Calculated properties

r2SCAN on r2SCAN+rVV10 geometries run on vacuum-separated HfO2 (111) slab containing 5 cation planes and constructed from the non-centrosymmetric orthorhombic structure (space group Pca2_1), polar axis c, with 2 × (F⁻ added on the positive face and O replaced by F on the negative face) per 45 Å² cell (remark: not checked against measurements) finished: energy of the uncleaved crystal above the bulk monoclinic phase (space group P21/c) = 61.7 meV per cation, ΔE_vac (P+ surface minus P− surface) = 0.05 eV
DD-PBE0 on HSE06 geometries run on beta-silicon nitride, Ga dopant on a Si site, charge 0, spin 1/2, about Cs symmetry, nucleus: Si with 4 N at 1.73 to 1.74 Å, 3.35 Å from the atom with the most spin, mean of 4 alike finished: integrated spin magnetization in the atom's Voronoi volume = 0.000 electrons
r2SCAN+rVV10 run on bare TiN(100), bis(ethylbenzene)molybdenum adsorbed on a full inhibitor layer of butanal (bound by butanal → C4H7O* + ½ H2; 5.6 per nm²), 1.78 nm² cell (remark: not checked against measurements; its electronic state is in doubt) finished: non-dissociative adsorption energy (negative if bound) = -0.69 eV
CCSD(T)//ωB97X-D3(BJ) run on appearance of Cl⁺ from gaseous TaHCl2 under electron impact (co-products: TaHCl + 2 e⁻) (remark: not checked against measurements; a ground state's spin is unsure) finished: thermochemical threshold at 0 K = 18.17 eV
ωB97M-V/SMD//B3LYP-D4 run on wet-etch step in which aqueous F⁻ breaks the Si-Ge bond of the SiGe cluster model SiH2F-GeH3, 3 further explicit waters, etchant at 1 mol/L, associative path (remark: this method missed its lab check; in ωB97M-V/SMD it lies below a neighboring minimum, so is no barrier from that side) finished: ΔG of TS2 vs. separated reactants (Si–O formation, 25 °C) = 40.9 kJ/mol
ωB97M-V/SMD//B3LYP-D4 run on Si-H bond cleavage in Si(GeH3)3-H (SiGe cluster model) by aqueous HF, 3 further explicit waters, etchant at 1 mol/L, associative path (remark: this method missed its lab check) finished: activation free energy at 25 °C (largest rise from the reactants or any earlier minimum) = 87.1 kJ/mol, log10(k_Eyring/s⁻¹) per bond at 25 °C with 1 mol/L etchant = -2.5, Eyring log(k_2/M⁻¹ s⁻¹) per bond at 25 °C and infinite dilution = -2.5
r2SCAN+rVV10 run on Si_In point defect in suspended monolayer InSe finished: preferred charge state when the Fermi level lies at the middle of the band gap = 1 e
r2SCAN run on LuNi2Si2 (I4/mmm, no. 139) (remark: not checked against measurements) finished: contribution of open sheets to the total Fermi surface area = 80 %, fraction of the total Fermi surface area in closed hole pockets = 20 %
r2SCAN run on amorphous In-Ga-Zn-O (In:Ga:Zn = 2:1:2), In atom (bonded to 5 O; 3.14 Å from the defect) at an O vacancy (charge +2; the missing O was bonded to 1 In and 3 Zn; nearest metals Zn at 1.8 Å, Zn at 2.7 Å, In at 3.1 Å, Zn at 3.5 Å and Ga at 3.6 Å) (remark: not checked against measurements; a learned potential made the glass; includes a lasting rearrangement of the glass; without the cell's charged background, about 0.2 eV higher per unit of positive charge; with the core hole its sign may differ) finished: initial-state chemical shift of the In 1s binding energy from its mean in the defect-free film = 0.34 eV, initial-state In 1s core-level shift (CLS) from the same atom's binding energy in the pristine structure = 0.16 eV
r2SCAN+rVV10//rev-vdW-DF2 run on RuF4* on RuAl(100) (Al-terminated) with 7.4 C per nm² pre-adsorbed, 1.07 nm² cell (remark: the same calculation in rev-vdW-DF2 missed its lab check on clean surfaces; the surface itself rearranges; the layer rearranges into a lower form than its reference; the layer has a lower arrangement that the search missed; the search may have missed a lower arrangement of the layer) finished: adsorption energy E_ads (negative = bound) = -7.09 eV, change in adsorption energy relative to the clean surface (positive = weaker binding) = 1.40 eV
LAK on r2SCAN geometries run on magnesium-doped P6₃mc GaN with 2.08% substitution on the gallium sublattice (9.2×10²⁰ dopant atoms/cm³), periodic array of neutral dopants, at the undoped r2SCAN lattice, no spin-orbit coupling (remark: the same calculation in HSE06 missed its lab check) finished: Moss–Burstein shift from rigid-band doping of the pure host to the same hole concentration = 0.227 eV, conductivity effective mass of the undoped host with the same number of holes in the rigid-band model = 1.47 m_0, bare plasma energy for the same number of holes in the rigid bands of the undoped host = 0.927 eV
ωB97M-V//r2SCAN+rVV10 run on α-cristobalite SiO2(101) with single silanols (one OH per surface Si) at 4.9 per nm², reaction O-Zr(NMe2)3* → O-ZrH(NMe2)2* + MeN=CH2 (β-hydride elimination; following O-H* + Zr(NMe2)4 → O-Zr(NMe2)3* + HNMe2; the grafted Zr is bonded to one O and one OH of the surface), 1.63 nm² cell (remark: not checked against measurements) finished: ΔE_rxn (separated products) = 2.31 eV, reaction energy to the separated products at the best site found = 2.29 eV, energy of reaction to the adsorbed products (desorption not included) = 1.26 eV, E_des (product) = 1.06 eV
RPBE//rev-vdW-DF2 run on the reaction SiCl3CH3* → SiCl2CH3* + Cl* on Si-terminated Mo3Si(110) (remark: the reactant is unbound in this method, so this means little) finished: transition-state energy relative to the adsorbed reactant = 0.71 eV
r2SCAN+rVV10 on rescaled rev-vdW-DF2 geometries run on Ga in place of one Ir atom 0.7 Å below the stepped Ir(211) surface (remark: the same calculation in rev-vdW-DF2 missed its lab check on pure metals) finished: energy change on replacing one iridium atom with gallium drawn from gaseous GaH3 less 3/2 H2, the removed atom going to solid iridium = -3.10 eV, solute segregation energy (zero at the corresponding site 4.6 Å deep, negative where this site is more stable) = -1.22 eV
LAK on r2SCAN geometries run on monoclinic β polymorph of Ga2O3 (C2/m) with Ga-site Hf doping (site fraction 8.33%, dopant density 3.2×10²¹/cm³), periodic array of neutral dopants, site beside 6 O, at the undoped r2SCAN lattice, no spin-orbit coupling (remark: not checked against measurements) finished: mean energy of the Hf d level in the conduction band relative to the VBM = 6.31 eV, E_min − E_VBM for the Hf d level in the conduction band = 5.82 eV, maximum energy of the Hf d band within the conduction band (VBM = 0) = 6.87 eV, Hf d-level occupancy (level in the CB) = 0.0 %, Hf contribution to the Hf d-derived level in the conduction band = 60 %
HSE06 run on TiRuGe (Ima2), r2SCAN structure, axes c < a < b finished: ρ₀λ product along a (constant mean free path approximation) = 27.7 ×10⁻¹⁶ Ω m², ρ₀λ product along b (constant mean free path approximation) = 102 ×10⁻¹⁶ Ω m², c-axis ρ₀λ figure of merit in the constant-mean-free-path approximation = 65.6 ×10⁻¹⁶ Ω m², resistivity scaling figure of merit ρλ (constant-λ approximation, from orientation-averaged σ) = 49.0 ×10⁻¹⁶ Ω m²
rev-vdW-DF2 run on atomic N adsorbed on bare Mo(110), coverage 0.89 per nm² (remark: the same calculation in r2SCAN+rVV10 missed its lab check) finished: adsorption energy (negative if bound) = -6.96 eV, adsorption energy relative to ½ N2 = -1.80 eV
PBEsol on HSE06 geometries run on Si(001)–Si2N2O interface, model's 4 N atoms bonded to two Si and one H in the amorphous Si2N2O in a stack (remark: atoms' shifts narrowly missed their lab check; one small model of the interface) finished: site-averaged N 1s XPS binding energy shift from the mean peak position inside the amorphous Si2N2O (initial-state approximation) = -0.02 eV, lowest value of the initial-state N 1s core-level shift (CLS) with the mean line inside the a-Si2N2O layer taken as zero = -0.17 eV, highest initial-state N 1s binding energy shift with respect to the average inside the a-Si2N2O = 0.26 eV
RPBE//rev-vdW-DF2 run on formation of Ru(CH3C(O)CHC(CH2)O)(acac)* and H* from Ru(acac)2* on Ru(10-15), acac: acetylacetonate finished: transition-state energy relative to the adsorbed reactant = 0.56 eV
r2SCAN run on amorphous In-Ga-Zn oxide (In:Ga:Zn = 1:1:2), Zn atom (bonded to 5 O at 2.03 to 2.09 Å), defect-free, quenched sample 2 (remark: such values missed their lab check; a learned potential made the glass) finished: ⁶⁷Zn NMR quadrupolar coupling parameter C_Q = 18.0 MHz, EFG asymmetry parameter η = 0.29
r2SCAN run on O vacancy in the vicinity of the a-InGaZnO4/a-SiO2 interface (model no. 2), 4.4 Å into the amorphous InGaZnO4 from interface 2, at a site bonded to 1 Ga + 1 In + 1 Zn (remark: one site in one model; one charge is only metastable; the defect moves or rebonds away from this site; a nearby site is lower; a lower state of another sort isn't counted; not converged with the cell's size; a lower structure may be missing; the same calculation in HSE06 missed its lab check) finished: E_t − E_v (+2/+1), a-InGaZnO4 = 2.95 eV
ωB97M-V//ωB97X-D3(BJ) run on the gas-phase ion-pair formation e⁻ + Al(SiH3)Cl → AlCl⁺ + SiH3⁻ + e⁻ (remark: not checked against measurements) finished: thermochemical threshold at 0 K = 8.71 eV
transition-state theory on ωB97M-V//r2SCAN+rVV10 (no better than guessing on published processes) run on Si0.5Ge0.5(100)-(2×1), with one H on each dimer atom versus amorphous SiO2 with 4.1 OH per nm², initial uptake of PH3 with no inhibitor, precursor at 10 Pa (remark: r2SCAN+rVV10 missed its lab check on sticking probabilities; first steps on ideal surfaces, not a film's selectivity; one patch of a glass that a learned potential made; the limits are for a further step that takes 1 s or no time; the slab has a lower form; this approach missed its lab check on selectivity) finished: lower bound on log₁₀ of the uptake rate on H-passivated SiGe relative to that on SiO2 (T = 400 °C) = 3.3, lower bound on log₁₀ of the uptake rate on H-passivated SiGe relative to that on SiO2 (T = 500 °C) = 2.6, lower bound on log₁₀ of the uptake rate on H-passivated SiGe relative to that on SiO2 (T = 600 °C) = 1.1, upper limit of log10(uptake rate on H-terminated SiGe / uptake rate on SiO2) at 400 °C = 6.3, upper limit of log10(uptake rate on H-terminated SiGe / uptake rate on SiO2) at 500 °C = 6.8, upper limit of log10(uptake rate on H-terminated SiGe / uptake rate on SiO2) at 600 °C = 6.6
B2GP-PLYP-D3(BJ)//ωB97X-D3(BJ) run on gas-phase dissociative electron attachment e⁻ + Si(SiMe3)Cl2 → Si(SiMe3)Cl⁻ + Cl (remark: not checked against measurements) finished: thermochemical threshold at 0 K = 2.31 eV